Computed values

Zn2Ti5N3 [R-3m] | r2SCAN | volumetric mass density 5.55 g/cm^3 | decomposition energy (negative if stable) 40 meV atom⁻¹ | cohesive energy of the solid 5.36 eV/atom | DOS(E_F) 0.39 per eV per atom
Sc3Mg4Al [No. 229] | r2SCAN | red-green coordinate a* minus yellow-blue coordinate b* 1.1
TiTa3C4 [No. 139], (001) surface | r2SCAN | surface energy per unit area 1.70 J/m²
X1-Lu2SiO5 | Boltzmann equation in r2SCAN | off-diagonal fraction κ_OD/κ_L at 300 K (BTE, r2SCAN) 10.42 % | r2SCAN Boltzmann-transport lattice thermal conductivity anisotropy (highest/lowest direction) at 300 K 1.73 | lowest principal lattice thermal conductivity at 300 K from the phonon Boltzmann equation with r2SCAN force constants 2.72 W/m-K | average relative linewidth ⟨Γ/ω⟩ at 300 K from the r2SCAN phonon Boltzmann equation 1.97 % | Tr(κ_L)/3 (r2SCAN, T = 300 K) 3.78 W/m-K [experiment: Lu2SiO5 (monoclinic C, C2/c): thermal conductivity 5.3 W/(m K) (single crystal)]